First-principles data

crystal, symmetry, case, theory, remark, E_vac − E_CBM [eV], experimental value
CuPt-ordered InGaAs₂(112̄0), R3m, 10.6 Å slab, PBE, -, 4.18, -
BiSbSeTe2, -, sheet, LDA, doubtful, 4.64, -
WSSe, Pm, "2D form, number of layers: 2", PBE, doubtful, 3.69, -
MgCdZn₂Te₄ (magnesium cadmium zinc telluride), Cm, "(010) surface, 6.6 Å slab", PBE0@PBE, -, 3.05, -
chalcopyrite AgInSe₂(110), I4̄2d, 6.6 Å slab, HSEsol, -, 4.09, -
TlGaTe2, I4/mcm, "(100) surface, 12.5 Å film", HSE06@PBE, -, 4.55, -
PbCdSSe(112̄0), R3m, 4.0 Å slab, HSE06@PBE, -, 3.15, -
WS₂ (tungsten sulfide), -, "Vac_W⁰ in a sheet, supercell of 36 atoms", LDA, -, 5.56, -
ReVS₃Te, Pmn2₁, "2D form, layer count 1", LDA, doubtful, 4.00, -
Hf₂N₂O(101), I4/mmm, 7.4 Å slab, TPSS, -, 2.26, -
chalcopyrite CuGaSe₂(110), -, 4.0 Å slab, LDA, -, 4.01, CuGaSe2 (I-42d): electron affinity = 4 eV
SiGe₂N₄(010), P2₁/m, 7.6 Å slab, LDA, -, 5.15, -
Nb2O5, Pmmn, "(100) surface, 9.5 Å film", PBE, -, 4.52, Nb2O5 (phase not stated): electron affinity = 4.25 eV
BP, P-6m2, "sheet, 4 layers", rev-vdW-DF2, doubtful, 4.66, -
C2/c clinoferrosilite (FeSiO₃), -, "(001) surface, 5.0 Å slab", PBE0, -, 3.93, -
r-BN, R3m, "sheet, 2 layers", LDA, doubtful, 2.03, "BN (cubic, F-43m): electron affinity = -0.3 eV"
molysite (FeCl₃), -, "2D form, number of layers: 3", r2SCAN+rVV10, not the ground state, 6.56, -
beta-Si3N4, P63/m, "(0001) surface, 5.9 Å film", PBE, -, 3.91, Si3N4 (amorphous): electron affinity = 2 eV
brucite (H₂MgO₂), -, "2D form, number of layers: 2", TPSS, -, 0.86, -
InGaZnO₄ (indium gallium zinc oxide), R3m, "(112̄0) surface, 6.6 Å slab", vdW-DF2, -, 4.98, -
Sr₂TiSnO₆ (strontium titanium tin oxide), I4/m, "(100) surface, 5.6 Å slab", HSEsol, -, 2.00, -
MgCd₂SeTe₂(112̄0), P3m1, 8.9 Å slab, r²SCAN, -, 3.59, -
YIrC₂ (yttrium iridium carbide), Amm2, "(110) surface, 8.5 Å slab", optB88-vdW, -, 3.65, -
LiF (lithium fluoride), Fm3̄m, "(110) surface, 10.1 Å slab", HSE06@PBE, -, 0.91, "LiF (Fm-3m): electron affinity = 1 eV (nanostructure, 15 nm nanocrystalline film on Si(001), not epitaxial, (e)"